First-principles data

Q: What does PBE give for orthorhombic Al₅PAs₃Sb (#44) ((001) in-plane biaxial strain of +1.2%)?
A: The lattice parameter a is 4.142 Å, the cell parameter along the b axis is 4.143 Å, the unit cell dimension c is 28.55 Å, the volumetric mass density is 3.474 g/cm³, the mean distance to the closest neighbouring atom is 2.497 Å and the minimum first-shell distance around P is 2.441 Å.

Q: What does PBEsol give for tetragonal Cu₂MnGaSe₄ (#82) ([001] axis strained uniaxially by -0.5%)?
A: The mean atomic volume is 21 Å³ per atom.

Q: What does PET-OMat-S (machine-learned potential) give for orthorhombic HfNb₂O₆ (#21)?
A: The compression modulus is 65 GPa.

Q: What does PET-OMat-S (machine-learned potential) give for monoclinic WPt₆Al₆ (#8) ((001) in-plane biaxial strain of -3%)?
A: The strain energy is 12.23 meV per atom and the average of the two in-plane principal stresses (tension taken as positive) is -0.222 GPa.

Task: estimate the PET-OMat-S (machine-learned potential) result for rhombohedral MnFe₃ (#166) (+1% biaxial (112̄0) strain at constant perpendicular cell length).
Answer: strain energy 2.803 meV per atom and average of the two in-plane principal stresses (tension taken as positive) 3.812 GPa

Task: estimate the PBE result for a free-standing 2D crystal of HgNiCl₄.
Answer: largest single-site spin moment (m_max) 1.468 μ_B

Q: What does r²SCAN give for rhombohedral TiV₂RuO₆ (#146)?
A: The ΔEf is -2.5 eV atom⁻¹.

Q: What does rev-vdW-DF2 give for rhombohedral In₂TeSe (#160)?
A: The lowest zone-centre optic mode frequency (negative when imaginary) is 38.68 1/cm.

Task: estimate the PBE result for orthorhombic WMoO₆ (#35).
Answer: largest O–ligand distance in the first coordination shell 1.811 Å

Q: What does r2SCAN+D3(BJ) give for NaHHf2O5 (Cm)?
A: The me* is 0.64 m₀.

Q: What does WC give for rhombohedral MgZnO₂ (#160) ((0001) in-plane biaxial strain of +1%) (remark: without LO-TO splitting)?
A: The highest Γ-point phonon frequency is 540 1/cm.

Task: estimate the PBE result for tetragonal HfCo₄Al₈ (#139).
Answer: ΔEf -0.5 eV atom⁻¹

Task: estimate the r²SCAN result for hexagonal LiIn₇ (#187).
Answer: DOS within ~0.2 eV of EF 0.397 states/eV per atom

Task: estimate the PBEsol result for tetragonal CuPt₂O₃ (#139) (remark: doubtful: it includes the strain energy of another functional's geometry).
Answer: ΔEf 0.0 eV atom⁻¹

Q: What does PBEsol give for cubic La₂CrNiO₆ (#225)?
A: The mean atomic volume is 11 Å³ per atom.

Q: What does r2SCAN+D3(BJ) give for monoclinic InGa₅Se₆ (#8)?
A: The lattice parameter a is 6.582 Å, the cell parameter along the b axis is 11.40 Å, the unit cell dimension c is 8.385 Å, the volumetric mass density is 5.125 g/cm³, the mean distance to the closest neighbouring atom is 2.462 Å and the conventional-cell β is 105.1 degrees.

Task: estimate the SevenNet-0 (machine-learned potential) result for monoclinic GeSi₇ (#8) (P1 before optimization).
Answer: mean atomic volume 21 Å³ per atom

Q: What does LDA give for hexagonal MoWTe₄ (#187)?
A: The calculated lowest direct band-gap energy E_dir is 0.913 eV.

Task: estimate the r²SCAN result for rhombohedral Hg₂SeTe (#160).
Answer: mean atomic volume 33 Å³ per atom

Q: What does r²SCAN give for tetragonal Ba₃PbHf₂O₉ (#123)?
A: The mean atomic volume is 15 Å³ per atom.

Q: What does PBE give for monoclinic Li₂NiZrO₄ (#12) ([010] axis strained uniaxially by -2.4%) (remark: doubtful)?
A: The me* is 2.50 m₀.

Task: estimate the PBE0@PBE result for Ge7Si9 (Pm).
Answer: calculated lowest direct band-gap energy E_dir 1.764 eV

Q: What does WC give for cubic LiCNi₃ (#221) (keeping the MgCNi₃ lattice)?
A: The calculated electronic band gap is 0.0 eV.

Task: estimate the r²SCAN result for tetragonal K₃TaO₈ (#121) ((001) in-plane biaxial strain of -0.75%).
Answer: calculated lowest direct band-gap energy E_dir 4.099 eV

Task: estimate the rev-vdW-DF2 result for TaSnPtS6 (P3m1) (at 3 GPa).
Answer: DOS within ~0.2 eV of EF 0.231 states/eV per atom

Q: What does r²SCAN give for monoclinic NaW₂S₄ (#10)?
A: The mean atomic volume is 19 Å³ per atom.

Q: What does revPBE give for tetragonal SnSi₃ (#115) ([110] axis strained uniaxially by +1.5%)?
A: The lowest zone-centre optic mode frequency (negative when imaginary) is 101.8 1/cm.

Task: estimate the PBEsol result for MnCoSn (P63/mmc).
Answer: net magnetization 1.1 Bohr magnetons per atom
When it is measured, the saturation moment per atom is 0.7 μB (Ni2In type).

Task: estimate the LDA result for PdCoO₂ delafossite.
Answer: Fermi-surface average of vF 5.049 10⁵ m/s

Task: estimate the GW (G₀W₀@PBE) result for tetragonal AlBN₂ (#115).
Answer: calculated lowest direct band-gap energy E_dir 4.524 eV

Q: What does LDA give for a free-standing 2D crystal of Bi₂TeI₂?
A: The electron work function is 4.7 eV.

Task: estimate the GFN1-xTB (tight binding) result for SnSi4C2Ge3 (Cm).
Answer: DOS within ~0.2 eV of EF 0.050 states/eV per atom